Calculated properties

## ruthenium [Fm-3m]
DFT-PBE results
bulk modulus: 319 GPa
lab value: Ru (P63/mmc): bulk modulus 320.8 GPa (298 K, isothermal)

## Co2 Mn1 Ni3 [C2/m]
MACE-MPA-0 (machine-learned potential) results
E_form: -0.02 eV per atom